DFT results

Calculations on Hf₂ZrMoO₈ (Amm2) with PBE yield a mean electron mass of 1.15 electron masses.

Calculations on Hf₃Ge₂ (P4/mbm) with MACE-MPA-0 (machine-learned potential) yield an energy of formation of -0.71 eV per atom.

With GFN1-xTB (tight binding), we obtain for Bi₃SbTe₆ (Pm) (uniaxial strain ε = -2.4% along [100]) an energy relative to the unstrained cell of 2.270 meV/atom and a uniaxial stress, positive in tension of -0.980 GPa.

Calculations on BiSbS₃ (R3m) with GW (G0W0 from PBE) (remark: doubtful: differences from other cells or methods may come from unequal k-meshes, smearings or other settings) yield a calculated smallest direct gap of 0.646 eV.